DFT results

At the ωB97M-V//ωB97X-D3(BJ) level, the gas-phase reaction HfI4 + SiH(OSiH3)3 → HfHI3 + SiI(OSiH3)3 (second reactant: a molecular model of a hydride; surface modeled: silica) (remark: not checked against measurements) shows a reaction enthalpy at 298 K of 99.8 kJ/mol, a Gibbs energy of reaction at 100 °C and 1 bar of 89.8 kJ/mol, a Gibbs energy of reaction at 200 °C and 1 bar of 86.6 kJ/mol, a Gibbs energy of reaction at 300 °C and 1 bar of 83.3 kJ/mol and a Gibbs energy of reaction at 400 °C and 1 bar of 79.9 kJ/mol.
According to harmonic transition-state theory on rev-vdW-DF2, the reaction cyclo[CCHCHCHCH]* → CHCHCHCHC* on Si-terminated TiSi(210) (axes b < c < a) (remark: this method missed its lab check on barriers; a much lower path may exist) has a log10 of the forward rate constant in s⁻¹ (200 °C) of -4.0, a log10 of the forward rate constant in s⁻¹ (300 °C) of -0.9, a log10 of the forward rate constant in s⁻¹ (400 °C) of 1.2 and a log10 of the backward rate constant in s⁻¹ (300 °C) of 1.1.
At the rev-vdW-DF2 level, CH3/Cu(111) (remark: this method missed its lab check) shows an adsorption energy (negative if bound) of -1.63 eV and a formation energy (against CH4(g) and H2(g)) of 0.83 eV.
According to rev-vdW-DF2, B adatom on Pt(111) (remark: this method missed its lab check) has a formation energy (against BH3(g) and H2(g)) of -1.60 eV.
According to optB86b-vdW on r2SCAN geometries, dissolved Al in TaC (Fm-3m) (rich limits set by the pure elements or spontaneous vacancies, ignoring other compounds) (remark: the same calculation in r2SCAN missed its lab check) has an equilibrium activation energy of diffusion by Ta vacancies, from its most stable site (Ta-rich) of 8.22 eV, an equilibrium activation energy of diffusion by C vacancies, from its most stable site (Ta-rich) of 6.37 eV, an equilibrium activation energy of diffusion by Ta vacancies, from its most stable site (C-rich) of 7.62 eV and an equilibrium activation energy of diffusion by C vacancies, from its most stable site (C-rich) of 8.15 eV.
At the LAK on r2SCAN geometries level, an In atom (bonded to 5 O; 2.84 Å from the defect) at interstitial H (charge +1; as a hydroxyl; nearest metals Ga at 2.4 Å, Ga at 2.6 Å, In at 2.7 Å, In at 2.8 Å and Ga at 2.9 Å) in amorphous phase of InGaZnO4 (270 K/ps quench) (remark: such values missed their lab check, which had only other elements; a learned potential made the glass) shows a quadrupole coupling C_Q of ¹¹⁵In of 262 MHz.
At the TASK level, an oxygen vacancy near the a-SiO2/β-Ga2O3(-201) interface (within a-SiO2, 1.4 Å beyond interface 1, first shell of 2 Si) (remark: one site in one model; a metastable level in HSE06; not converged with the cell's size; the same calculation in HSE06 missed its lab check) shows a transition level above valence band of β-Ga2O3 (+2/+1) of 2.91 eV.
According to r2SCAN+rVV10, tetragonal (P42/nmc) ZrO2 with Y on 12.5% of the cation sites and compensating vacancies on 3.12% of the O sites, with the dopants filling adjacent cation planes in turn, normal to the polar phase's c axis (stress-free, Zr28Y4O62 cell) has a mean Bader charge of Y of 2.26 e, a mean Bader charge of Zr of 2.69 e and a mean Bader charge of O of -1.36 e.
According to HSE06 hybrid DFT, an O vacancy with 2 added F atoms near the amorphous Al2O3/bixbyite In2O3(001) interface (in the bixbyite In2O3 region, d = 2.4 Å from interface 1) (remark: one site in one model; shallow levels aren't counted) has a stable charge across the gap of bixbyite In2O3 of 0.00 e.
At the r2SCAN ΔSCF on r2SCAN+rVV10 geometries level, a C atom (bonded to 3 H and C; one of 3 alike) of intact adsorbed AlEt3 on clean (110) surface of molybdenum (coverage 0.89 × 10¹⁴ cm⁻²) (remark: not checked against measurements; at best metastable, as a reacted form is lower) shows a core-level C 1s binding-energy shift (relative to C bonded to 3 H and C in gaseous AlEt3, after adding the adsorbate-free surface's work function) of -1.11 eV, an initial-state part of the C 1s shift (relative to C bonded to 3 H and C in gaseous AlEt3, after adding the adsorbate-free surface's work function) of 1.14 eV and a final-state (screening) part of the C 1s shift (relative to C bonded to 3 H and C in gaseous AlEt3, after adding the adsorbate-free surface's work function) of -2.25 eV.
At the transition-state theory on RPBE with r2SCAN+rVV10's prefactor level, a single Ru adatom on the Ta(110) surface whose outermost layer is one-quarter Au (remark: not checked against measurements; the added element's arrangement is assumed; the prefactor is assumed, and may be tenfold off) shows a rate per path of exchange with a surface atom (25 °C) of 220 s⁻¹, a rate per path of exchange with a surface atom (100 °C) of 23000 s⁻¹, a rate per path of exchange with a surface atom (250 °C) of 4.7e+06 s⁻¹ and a rate per path of exchange with a surface atom (400 °C) of 8.8e+07 s⁻¹.
According to RPBE//rev-vdW-DF2, decomposition of adsorbed CH3C(C)(CH3)NH2 to adsorbed CH3C(C)CH3 and adsorbed NH2 on the Ru(0001) surface has an activation barrier from the adsorbed reactant of 1.05 eV.